Simulation summary

PBE predicts that Cs2ZnS2O6 (R-3m) (remark: doubtful: it relaxed to a cell whose proportions differ from the given one's by over 8%) has a hole mass (harmonic mean over directions) of 6.143 m_e.
PBE gives a sheet of SnSb2Te4 (R-3m) (2 layers) a calculated smallest direct gap of 0.373 eV.